First-principles data

| crystal | method | breaking Ru-I bond distance at the TS [angstrom] | magnitude of the imaginary frequency at the transition state in the rigid-slab approximation [cm^-1] | net adsorbate charge at the transition state from Bader analysis [e] | ZPE correction to Ea,fwd [eV] |
|---|---|---|---|---|---|
| RuI₂(ads) → RuI(ads) + I(ads) on the Ru(0001) surface | rev-vdW-DF2 | 3.18 | 44 | -0.28 | 0.00 |